| compound | space group | system | theory | remark | theoretical bandgap [eV] |
|---|---|---|---|---|---|
| GdCu | - | (110) surface slab, about 12 Å thick, with Ag for the outermost Cu | hybrid DFT (HSE06) | - | 0.00 |
| orthorhombic Ir2RhAl8 | Immm, orthorhombic | (001) facet, 5.7 Å film | hybrid DFT (HSE06) | - | 0.00 |
| trigonal Cs2LiCrBr6 | P-3m1, trigonal | (11-20) facet, 11.2 Å film | BLYP | - | 1.16 |
| LaPdIn2 | Cmcm | (001) surface, 7.5 Å film | hybrid DFT (HSE06) | - | 0.00 |
| tetragonal Ta2WSi2 | P4/mbm, tetragonal | (101) facet, 12.4 Å film | HISS | - | 0.00 |
| monoclinic TiCoPt2Al2 | Pm, monoclinic | - | HSEsol | - | 0.00 |
| monoclinic Y2RhSn | P2_1/m, monoclinic | (100) facet, 17.4 Å film | DFT (PBEsol) | - | 0.00 |
| MgCdZn3Te5 | - | (010) surface slab, about 9 Å thick (on the ordered crystal's own axes), with S for the outermost Te | DFT (PBEsol) | - | 1.46 |
| WCoPt | Imm2 | (010) surface, 9.2 Å film | LDA+SOC | - | 0.00 |
| tetragonal Zr2Co2Al | P4/mbm, tetragonal | (100) facet, 3.4 Å film | DFT (r2SCAN) | - | 0.00 |
| trigonal CaZn2Bi2 | P-3m1, trigonal | (10-11) facet, 7.0 Å film | DFT (PBEsol) | doubtful: the gap is so narrow that the bands may be crossed or inverted | 0.04 |
| orthorhombic Al2AsSb | Amm2, orthorhombic | - | hybrid DFT (HSE06) | - | 0.00 |